Simulation summary

Ta3WCo8 [P3m1], Hf substituting for Ta (next to 12 Co, 1 Ta and 3 W), 1 in 9 by SG4 (remark: doubtful: it includes the strain energy of another functional's geometry) -> substitution energy E_sub -0.19 eV